First-principles data

4H-SiC (space group P63mc), O on C's site next to O on C's site, 4H polytype, charge +2, on the C site with 4 Si at 1.88 to 1.90 Å by r²SCAN (remark: such values missed their lab check) => initial-state chemical shift of the carbon 1s binding energy, referenced to the perfect lattice, for the atom with the higher value of 2 distinct kinds lying 3.6 Å from the centre of the defect 1.02 eV, initial-state C 1s core-level binding energy shift relative to the pristine crystal for an atom 3.7 Å from the defect center 0.78 eV, initial-state C 1s core-level binding energy shift relative to the pristine crystal for an atom 4.3 Å from the defect center 0.68 eV
C (space group Fd-3m), interstitial O, charge 0 by r²SCAN (remark: such values missed their lab check) => initial-state C 1s core-level binding energy shift relative to the pristine crystal for an atom 2.8 Å from the defect center -0.05 eV, initial-state C 1s core-level binding-energy shift relative to the perfect crystal, averaged over 2 atoms 3.2 Å from the defect center -0.34 eV